Simulation summary

formula & space group & system & theory & remark & result & experiment \\
\hline
Sc3In2AlN6 & P2/m & neutral N vacancy (next to 2 In and 4 Sc), 24-atom cell, from the pure elements & PET-OMat-S (machine-learned potential) & - & formation energy E_f 2.2 eV & - \\
ruthenium(IV) oxide(110) surface & C2/m & 9.0 Å film & HSE03 & - & work function φ 4.9 eV & RuO2 (P42/mnm): work function 4.8 eV \\
LaZrSi(100) surface & P4/nmm & 8.5 Å film & DFT-PBEsol & - & work function φ 3.0 eV & - \\
CaLa2SbN & P4/mmm & neutral Ca vacancy, 30-atom cell & DFT-r2SCAN & - & mean radial displacement of the defect's first coordination shell (positive outward) 0.161 angstrom; maximum atomic displacement in the host lattice 0.311 angstrom & - \\
V7W2Mo2(100) surface & C2/m & 16.2 Å film & DFT-HSE06 & - & calculated band gap 0.0 eV & - \\
KNaSr2Cl6 & R3 & Ba substituting for K, 1 in 4 & AM05 & - & substitution energy E_sub 1.1 eV & - \\
CaNbPd6 & P4/mmm & neutral Ca vacancy, 32-atom cell & optB88-vdW & doubtful & electronic density of states near the Fermi level (within about 0.4 eV) 0.618 states/eV per atom & - \\
AlNbO4 & P2/c & - & DFT-HSE06 & - & calculated E_g (direct) 5.016 eV & - \\
Ti2Ru4PtAl3 & R3m & - & PET-OMat-S (machine-learned potential) & - & elastic stiffness coefficient c44 113.2 GPa; Poisson's ratio ν_H in the Hill approximation 0.276; longitudinal wave velocity of the polycrystalline aggregate 6.167 km/s; isotropic aggregate V_S 3.430 km/s; Debye temperature from elastic wave velocities 470.7 K & - \\
La3P2(11-20) surface & R-3m & 4.1 Å film & r²SCAN+SOC & - & electronic density of states near the Fermi level (within about 0.2 eV) 1.157 states/eV per atom & - \\
Ti2Ag3(110) surface & P4/nmm & 4.7 Å film & DFT-r2SCAN & - & magnetic moment 0.6 Bohr magnetons per atom & - \\
ZrAl2Si & I4/mmm & - & DFT (LDA) & doubtful: it includes the strain energy of another functional's geometry & formation energy -0.5 eV/atom & - \\
orthorhombic terbium cobaltite(100) surface & - & 5.5 Å film & DFT-PBEsol & - & average nearest-neighbor distance 1.924 angstrom; film thickness (nucleus to nucleus) 4.663 angstrom; shortest interatomic distance d_min 1.841 angstrom & - \\
CrMnRuAs & F-43m & - & DFT-PBEsol & doubtful: a reported test of magnetic order or of stability may not show what is said of it & magnetic moment 0.5 Bohr magnetons per atom & - \\
GeSbTe3 & R3m & free-standing 2D crystal, 3 layers & r²SCAN+rVV10 & - & average nearest-neighbor distance 2.920 angstrom; thickness d from the bottommost to the topmost atom 28.25 angstrom; mean interlayer spacing ⟨d⟩ 10.48 angstrom & - \\
Ca2VO4(010) surface & Pbam & 13.7 Å film & r²SCAN+D3(BJ)-ATM & - & calculated band gap 1.1 eV & - \\
Zr3NbC2N2 & R-3m & - & r²SCAN+SOC & - & electronic density of states near the Fermi level (within about 0.2 eV) 0.307 states/eV per atom & - \\
Ta4VMoC4 & P-1 & neutral Ta vacancy (site 1 of 2), 30-atom cell, from the pure elements & BEEF-vdW & doubtful: it includes the strain energy of another functional's geometry & formation energy E_f 3.5 eV & - \\
HgSnBi2 & Fm-3m & Al substituting for Sn, 1 in 8 & optPBE-vdW & doubtful: it includes the strain energy of another functional's geometry & substitution energy E_sub 0.1 eV & - \\
Ba3Cu2O6(101) surface & I4/mmm & 11.5 Å film & DFT-PBEsol & - & γ_surf 0.7 J m⁻² & - \\
Mg2Sc2Zr & - & (001) surface slab, about 11 Å thick (on the ordered crystal's own axes), with Ag for the outermost Mg & DFT-r2SCAN & - & work function φ 3.9 eV & - \\
CuAlSSe & Cc & Zn substituting for Al, 1 in 10 & DFT-r2SCAN & - & cell length a 7.709 angstrom; lattice parameter b 7.709 angstrom; c-axis lattice parameter 6.595 angstrom; average distance from the impurity site to the 4 nearest atoms 2.380 angstrom; relative change in volume per atom 0.189 % & - \\
La2SnGe2 & P4/mbm & Al substituting for Sn, 1 in 6 & rMS-RPBEl & - & electronic density of states near the Fermi level (within about 0.4 eV) 0.447 states/eV per atom & - \\
BiInTeS2 & Pm & - & HSE06+D3(BJ) & - & volume per atom 26 Å3/atom & - \\
Pd2Ni6N(111) surface & Fm-3m & 4.2 Å film & DFT-PBEsol & doubtful & electronic density of states near the Fermi level (within about 0.2 eV) 1.541 states/eV per atom & - \\
HfNiSi2 & P4/nmm & Co substituting for Ni, 1 in 8 & r²SCAN+rVV10 & - & electronic density of states near the Fermi level (within about 0.4 eV) 0.519 states/eV per atom; spin polarization near E_F 2.55 %; net magnetic moment of the simulation cell (spin only) 2.11 Bohr magnetons; maximum spin magnetic moment on a single atom 1.075 Bohr magnetons & - \\
YIn6(100) surface & P4/nbm & 9.8 Å film & DFT (LDA) & doubtful: it includes the strain energy of another functional's geometry & γ_surf 0.8 J m⁻² & - \\
rutile MgF2 & P42/mnm & Se substituting for F, under -1% of biaxial strain in the (001) plane, 1 in 16 & DFT (LDA) & - & net magnetic moment of the simulation cell (spin only) 1 Bohr magnetons; maximum spin magnetic moment on a single atom 0.364 Bohr magnetons & - \\
CaInN & - & (100) surface slab, about 11 Å thick (on the ordered crystal's own axes), with Hg for the outermost In & DFT-PBEsol & - & average nearest-neighbor distance 2.142 angstrom; thickness d from the bottommost to the topmost atom 8.893 angstrom; minimum distance d_min from a substitution site to any atom in the rest of the slab 2.045 angstrom & - \\
SrRh2Ga2 & Cmme & Si substituting for Ga (4-fold site), 1 in 12 & DFT-PBEsol & - & electronic density of states near the Fermi level (within about 0.4 eV) 0.418 states/eV per atom & - \\
B5N3P2 & R3m & neutral N vacancy (site 3 of 3), 40-atom cell, from the pure elements & DFT-r2SCAN & doubtful & formation energy E_f 3.5 eV & - \\
As5P3 & P1 & - & r²SCAN+D3(BJ) & - & formation energy 0.0 eV/atom & - \\